DFT results

Within PBEsol, a neutral Cu interstitial defect (Cu<sub>i</sub>) in strontium cadmium arsenide SrCd<sub>2</sub>As<sub>2</sub> in P-3m1 (30-atom supercell, +1.2% in-plane biaxial strain, (0001)-oriented in the ordered crystal's frame, pure-element reservoirs) (remark: doubtful) is found to have a formation energy of 1.26 eV. A neutral Si vacancy (next to 5 Si and 5 W) in TaW2Si6 in C2/m (27-atom cell, from the pure elements) was studied in MACE-MPA-0 (machine-learned potential), where its formation energy equals 1.92 eV. A neutral Mn monovacancy (V<sub>Mn</sub>) in sodium manganese(III) oxide (NaMnO<sub>2</sub>) in P2/c (vs. pure elements, 32 atoms/cell) was studied in vdW-DF2 (remark: doubtful: it includes the strain energy of another functional's geometry), where its formation energy equals 4.79 eV. Within PBEsol, a neutral Ag monovacancy (V<sub>Ag</sub>) (site 3 of 4) in trisilver arsenide (Ag<sub>3</sub>As) in P6<sub>3</sub>cm (24-atom supercell, Ag-rich conditions) is found to have a formation energy of 0.18 eV. A neutral native Sb interstitial (Sb<sub>i</sub>) in zirconium nickel antimonide Zr<sub>3</sub>Ni<sub>3</sub>Sb<sub>4</sub> in I-43d (vs. pure elements, 40 atoms/cell) was studied in r2SCAN+rVV10, where its formation energy equals 4.80 eV. Within PET-OMat-S (machine-learned potential), a neutral B vacancy in NaPt3B in P6/mmm (30-atom cell, from the pure elements) is found to have a formation energy of 1.93 eV. A neutral In monovacancy (V<sub>In</sub>) (site 1 of 3) in indium gallium oxide In<sub>3</sub>GaO<sub>6</sub> in R3 (vs. pure elements, 40 atoms/cell) was studied in PBE, where its formation energy equals 8.16 eV. A neutral S monovacancy (V<sub>S</sub>) in a sheet of zirconium disulphide (ZrS<sub>2</sub>) (36-atom supercell, S-rich conditions) was studied in PW91 (remark: doubtful: it includes the strain energy of another functional's geometry), where its formation energy equals 2.88 eV.